Simulation summary

Formula  Space group  lab value  Method  Remark  Result
CsH6InLiRb  #156  -  r2SCAN+SOC  -  formation energy -0.20 eV/atom
BaN2Ti  #122  -  M05-2X  -  calculated smallest direct gap 5.345 eV
SrIr2As2  I4/mmm  -  HSE  -  bulk modulus 100 GPa
CaO4W  #13  CaO4W (scheelite, I41/a): highest zone-centre phonon 912 cm⁻¹ (single crystal, Raman, Ag mode)  GGA-PBEsol  without LO-TO splitting  highest zone-center phonon 891 cm-1